First-principles data

Task: estimate the r2SCAN meta-GGA result for an N vacancy near the heterointerface of Al$_{0.25}$Ga$_{0.75}$N grown pseudomorphically on GaN(0001) (4.2 Å inside GaN from its Ga-polar (0001) interface with Al$_{0.25}$Ga$_{0.75}$N (interface 1), bonded to 4 Ga) (remark: one site in one model; shallow levels aren't counted).
Answer: charge state stable throughout the band gap of GaN 1 e

Task: estimate the HISS result for an N dangling bond (backed by three Ga) with O in place of the N near the interface of SiO2 on the polar faces of GaN (1.0 Å into the GaN from its (000$\bar{1}$) nitrogen-face interface with SiO$_{2}$ (interface 2)) (remark: one site in one model; shallow levels aren't counted).
Answer: charge state stable throughout the band gap of GaN 0.00 e

Q: What does HSE06 hybrid DFT give for an N dangling bond (backed by three Ga) with O in place of the N near the interface of Si3N4 on the polar faces of GaN (1.0 Å into the GaN from its (000$\bar{1}$) nitrogen-face interface with Si$_{3}$N$_{4}$ (interface 2)) (remark: one site in one model; shallow levels aren't counted)?
A: The charge state stable throughout the band gap of GaN is 0.00 e.

Task: estimate the r2SCAN meta-GGA result for an O vacancy with added F near the interface of Al2O3 on GaN(0001) (amorphous Al$_{2}$O$_{3}$ on GaN(0001) (Ga face), interface no. 1, 0.8 Å from the interface into the Al$_{2}$O$_{3}$) (remark: one site in one model; shallow levels aren't counted).
Answer: charge state stable throughout the band gap of GaN 1 e

Q: What does HISS give for an N dangling bond (backed by three Ga) with added H near the interface of Al2SiO5 on GaN(0001) (1.3 Å into the GaN from its (000$\bar{1}$) nitrogen-face interface with Al$_{2}$SiO$_{5}$ (interface 2)) (remark: one site in one model; shallow levels aren't counted; a lower structure may be missing)?
A: The charge state stable throughout the band gap of GaN is 0.00 e.